Task: estimate the rev-vdW-DF2 result for C$_6$H$_6$* + O* → cyclo[CCHCHCHCHCH]* + OH* on the Ir(100) surface.
Answer: C-H distance in the transition state (breaking bond) 1.67 Å, H-O distance in the transition state (forming bond) 1.06 Å, magnitude of the transition state's imaginary frequency (rigid slab) 126 cm-1, net Bader charge on the adsorbate in the transition state -0.75 e and zero-point correction to the forward barrier -0.10 eV